Simulation summary

* bare Cu2O(111), ordered monolayer of the carboxylic acid C13H10O2 (R-COOH → RCOO* + H*, R = biphenyl-4-yl, H* on a surface anion), 4.84 molecules per nm², 3 per cell: rev-vdW-DF2 (remark: a non-stoichiometric surface may be more stable; not every molecule is bonded to the surface; protons moved, so the layer isn't quite the equation's product; includes a rearrangement of the surface) mean number of surface anchoring bonds 0.67 per molecule, average O–Cu bond length (molecule–surface) 1.89 Å